Computed values

Crystal; Symmetry; Method; Remark; Result
Pd4Al3; Immm, orthorhombic; DFT-HSE06; -; DOS near E_F (about ±0.2 eV) 0.291 states/eV per atom
Sr2BaCd; P4mm; DFT-PBEsol; -; Debye temperature derived from elastic moduli 151.2 K
Ga4AlAs5; I-4; DFT-r2SCAN; -; average volume per atom 23 A^3/atom
Mo5W; P4/mmm, tetragonal; DFT-r2SCAN; -; "free-carrier plasma energy averaged over all directions 7.983 eV; Drude plasma frequency for light polarized in the basal plane 8.049 eV; Drude plasma energy ħω_p along the c axis 7.848 eV; (ρλ)_avg over directions 6.991 10⁻¹⁶ Ω m²; product of resistivity and electron mean free path in the ab plane 6.942 10⁻¹⁶ Ω m²; ρλ along the c-axis 7.090 10⁻¹⁶ Ω m²"
Co4AlIn2Ge; Pmmm; DFT-r2SCAN; -; "unit-cell parameter a 3.003 Å; unit-cell parameter b 4.223 Å; lattice constant c 8.464 Å; volumetric mass density 8.741 g/cm^3; mean NN distance 2.538 Å; mean nearest-neighbour (NN) distance of indium for a coordination number of 14 2.766 Å"
MoV; Pm-3m, cubic; DFT-PBEsol; -; average volume per atom 14 A^3/atom
BaRuAs; P4/nmm, tetragonal; MACE-MPA-0 (machine-learned potential); without LO-TO splitting; highest-frequency Γ mode without LO–TO splitting 235 cm^-1
ordered Mg0.5Hg0.25Zn0.25Te0.75S0.25; Cm, monoclinic; PBEsol+U; -; "orientationally averaged effective hole mass (harmonic average) 0.287 mₑ; mixing energy relative to Mg2HgZnS4 and Mg2HgZnTe4 in the I-42m structure 16.51 meV per atom"